First-principles data

1. YCoNi3Sn (P2/m): r2SCAN (remark: doubtful: a missing or small moment may come from starting with too little spin, or none) mean distance from Ni to its 8 nearest neighbours 2.533 Å, mean distance from Co to its 8 nearest neighbours 2.463 Å
2. orthorhombic Rb2CuBi (Cmcm, #63): HSE06 (remark: without LO-TO splitting) highest zone-center phonon frequency 207 cm-1
3. orthorhombic RuCuAl2 (Cmme, #67): WC density of states within about 0.2 eV of the Fermi level 0.481 states/eV per atom
4. tetragonal Ag2Al3 (I4/mmm, #139), constrained to the Ru2Al3 lattice: HISS density of states within about 0.2 eV of the Fermi level 0.343 states/eV per atom
5. tetragonal Y2O2BrI (P4mm, #99), [110], [001] shear strain component = +4.5%: N12-SX calculated smallest direct gap 4.860 eV
6. ZnNi2Si2 (I4/mmm): PET-OMat-S (machine-learned potential) (remark: without LO-TO splitting) highest zone-center phonon frequency 519 cm-1
7. monoclinic Ag3TiF7 (Cm, #8): HSE06 volume 14.8 Å³/atom
8. tetragonal Ga4BAs5 (I-4m2, #119), +1% [100] uniaxial strain: PBEsol (remark: without LO-TO splitting) highest zone-center phonon frequency 563 cm-1
9. ScGaAl2N4 (Cmmm), -1% biaxial strain in the (100) plane: HSE06 calculated smallest direct gap 3.561 eV
10. BaPtWO6 (P312): HSE06 calculated band gap 3.33 eV
11. monoclinic Hf2SnBiSb2 (Cm, #8): PBEsol volume 23.9 Å³/atom
12. hexagonal YCuP (P-62m, #189), constrained to the YRuP lattice: PBEsol calculated band gap 0.00 eV